Computed values

Task: estimate the DFT (r2SCAN) result for SnPN3 (P21).
Answer: net magnetic moment 0.0 μB/atom

Task: estimate the r2SCAN+rVV10 result for Ca3Au4 (R-3).
Answer: net magnetic moment 0.0 μB/atom

Task: estimate the r2SCAN+rVV10 result for SiSe (Pnma).
Answer: net magnetic moment 0.0 μB/atom

Task: estimate the r2SCAN+rVV10 result for MgP2 (Pna21).
Answer: net magnetic moment 0.0 μB/atom

Task: estimate the DFT (r2SCAN) result for CaGa2Te4 (I422).
Answer: net magnetic moment 0.0 μB/atom

Task: estimate the DFT (r2SCAN) result for LiNbO3-type ZnSnO3.
Answer: net magnetic moment 0.0 μB/atom

Task: estimate the r2SCAN+rVV10 result for CaAl2P2 (P63/mmc).
Answer: net magnetic moment 0.0 μB/atom

Task: estimate the DFT (r2SCAN) result for Fe4AlGe (P3m1).
Answer: net magnetic moment 1.6 μB/atom